crystal, symmetry, system, method, remark, result
HfPt2S2Se4, P3m1, at 0.5 GPa, rev-vdW-DF2, -, density of states N(E) averaged over approximately E_F ± 0.2 eV 0.097 states/eV per atom
hexagonal HfTaAl, "P6_3/mmc, no. 194", at the lattice parameters of HfZrAl, r2SCAN meta-GGA, doubtful, density of states N(E) averaged over approximately E_F ± 0.2 eV 0.410 states/eV per atom
hexagonal ScZnGa, "P-62m, no. 189", -, DFT-LDA, -, density of states N(E) averaged over approximately E_F ± 0.2 eV 0.641 states/eV per atom
cubic HfMnCoSn, "F-43m, no. 216", -, BEEF-vdW, -, density of states N(E) averaged over approximately E_F ± 0.2 eV 0.239 states/eV per atom; mean Fermi speed 1.582 10⁵ m/s; Hill-averaged shear modulus G_H 97.45 GPa; E_VRH 244.9 GPa; elastic stiffness coefficient c11 296.6 GPa; elastic stiffness coefficient c12 103.1 GPa
orthorhombic V2Co3Cu, "Amm2, no. 38", -, DFT (PBEsol), -, density of states N(E) averaged over approximately E_F ± 0.2 eV 0.785 states/eV per atom; electron spin polarization in an energy window around E_F -30.34 %; maximum local spin moment 0.931 μ_B
purple plague (AuAl2), Fm-3m, +4.5% shear strain between [001] and [110], AM05, -, density of states N(E) averaged over approximately E_F ± 0.2 eV 0.302 states/eV per atom; mean Fermi speed 10.62 10⁵ m/s
Mo2As3, C2/m, +2% uniaxial strain along [001], DFT (PBEsol), -, "density of states N(E) averaged over approximately E_F ± 0.2 eV 0.406 states/eV per atom; strain energy per atom 3.650 meV atom⁻¹; uniaxial stress (+ tensile, − compressive) 3.427 GPa"
Sc2Ru6C, Fm-3m, -, AM05, -, density of states N(E) averaged over approximately E_F ± 0.2 eV 1.448 states/eV per atom
CdHgSe2, P4/mmm, -, DFT-LDA, -, density of states N(E) averaged over approximately E_F ± 0.2 eV 0.331 states/eV per atom; mean Fermi speed 6.748 10⁵ m/s; Hill-averaged shear modulus G_H 32.55 GPa; E_VRH 86.18 GPa; elastic stiffness coefficient c11 124.3 GPa; elastic stiffness coefficient c12 74.95 GPa
hexagonal Nb6FeSb2, "P-62m, no. 189", at the lattice parameters of Zr6FeSb2, HSE06 hybrid DFT, -, density of states N(E) averaged over approximately E_F ± 0.2 eV 0.607 states/eV per atom
BaPdAgGa, R3m, -, r2SCAN meta-GGA, -, density of states N(E) averaged over approximately E_F ± 0.2 eV 0.557 states/eV per atom; mean Fermi speed 5.499 10⁵ m/s; Hill-averaged shear modulus G_H 18.83 GPa; E_VRH 50.50 GPa; elastic stiffness coefficient c11 95.82 GPa; elastic stiffness coefficient c12 49.69 GPa
orthorhombic IrMoO5, "Amm2, no. 38", under an applied pressure of 8 GPa, r2SCAN meta-GGA, -, density of states N(E) averaged over approximately E_F ± 0.2 eV 0.234 states/eV per atom
orthorhombic Ti2PdCuGa4, "Amm2, no. 38", -, DFT (PBEsol), -, density of states N(E) averaged over approximately E_F ± 0.2 eV 0.592 states/eV per atom
monoclinic VZnCd2Ga3, "C2/m, no. 12", -, HSE06 hybrid DFT, -, density of states N(E) averaged over approximately E_F ± 0.2 eV 0.251 states/eV per atom
hexagonal MnGa2Al6, "P-62m, no. 189", under uniaxial strain of +1% in the [0001] direction, DFT (PBEsol), -, "density of states N(E) averaged over approximately E_F ± 0.2 eV 0.349 states/eV per atom; strain energy per atom 0.542 meV atom⁻¹; uniaxial stress (+ tensile, − compressive) 1.078 GPa"
Fe3PtPd4, Pmmm, on the lattice of Fe3PtNi4, AM05, -, density of states N(E) averaged over approximately E_F ± 0.2 eV 0.804 states/eV per atom; electron spin polarization in an energy window around E_F -35.89 %; maximum local spin moment 2.825 μ_B
Sc2TiC2, C2/m, -, LAK, -, density of states N(E) averaged over approximately E_F ± 0.2 eV 0.236 states/eV per atom
FePdS2, P-6m2, -, r2SCAN meta-GGA, -, density of states N(E) averaged over approximately E_F ± 0.2 eV 0.552 states/eV per atom; mean Fermi speed 3.858 10⁵ m/s; electron spin polarization in an energy window around E_F 30.24 %; Hill-averaged shear modulus G_H 42.41 GPa; E_VRH 110.7 GPa; elastic stiffness coefficient c11 121.7 GPa
face-centered cubic Mo, -, -, rSCAN, -, density of states N(E) averaged over approximately E_F ± 0.2 eV 1.206 states/eV per atom; mean Fermi speed 5.606 10⁵ m/s
tetragonal PdNi3, "I4/mmm, no. 139", -, HSE06 hybrid DFT, -, density of states N(E) averaged over approximately E_F ± 0.2 eV 0.446 states/eV per atom; electron spin polarization in an energy window around E_F -53.37 %; maximum local spin moment 1.152 μ_B
tetragonal Ni2HfGe2, "I4/mmm, no. 139", -, DFT-LDA, -, density of states N(E) averaged over approximately E_F ± 0.2 eV 0.563 states/eV per atom
cubic AsS, "Fm-3m, no. 225", -, mBEEF, doubtful, density of states N(E) averaged over approximately E_F ± 0.2 eV 0.645 states/eV per atom
LiCe2RuO6, C2/m, -, BLYP+SOC, -, density of states N(E) averaged over approximately E_F ± 0.2 eV 0.583 states/eV per atom; maximum local spin moment 0.854 μ_B; highest atom-resolved orbital moment m_L in absolute value 0.072 μ_B
AgZn5, Cmmm, -, LAK, -, density of states N(E) averaged over approximately E_F ± 0.2 eV 0.260 states/eV per atom